Computed values

## clean tungsten (110) versus OH-terminated amorphous HfO2 (6.7 OH/nm²), initial uptake of tetrakis(dimethylamido)hafnium after the inhibitor hexamethyldisilazane (100 Pa; a layer with a one-molecule gap in each cell wherever it stays), precursor at 10 Pa
transition-state theory on r²SCAN+rVV10 (no better than guessing on published processes) results
remark: this method missed its lab check on sticking probabilities; first steps on ideal surfaces, not a film's selectivity; one patch of a glass that a learned potential made; this approach missed its lab check on selectivity
log10 of the W(110)/HfO2 uptake rate ratio at 150 °C: 0.0
log10 of the W(110)/HfO2 uptake rate ratio at 250 °C: 0.0
log10 of the W(110)/HfO2 uptake rate ratio at 350 °C: -0.1